DFT results

Formula & Symmetry & System & Theory & Remark & C$_{Q}$(⁹¹Zr) [MHz] \\
\hline
monoclinic ZrO2 & P21/c & C on O's site next to Nb on Zr's site, charge -2, spin 1/2, on the O site with 4 Zr at a mean 2.21 Å, about C1 symmetry, nucleus: Zr with 6 O at 2.08 to 2.30 Å and 1 C at 2.15 Å, 3.3 Å from the atom with the most spin & r2SCAN on HSE06 geometries & not checked against measurements; the sign means little, as η is near 1 & -20.1 \\